{"formula": "HfO₂(1̄11) (monoclinic, hydroxylated, terminal OH 2.3/nm², bridging OH 2.3/nm²)", "case": "reaction O-[C3H9Si]* + MoCl5 → O-MoCl4* + [C3H9Si]Cl at a full inhibitor layer of (dimethylamino)trimethylsilane (bound by SiMe3(NMe2) + H* → SiC3H9* + C2H7N; 3.1 per nm²), less one molecule per cell,, 1.31 nm² cell, gas at 10 Pa", "xc": "transition-state theory on optB88-vdW//r2SCAN+rVV10", "remark": "not checked against measurements; other bonds change too; the reference layer relaxed to a lower form; with estimated vibrations", "log10 of the rate constant of the reaction from the adsorbed state in s⁻¹ (400 °C)": 7.1}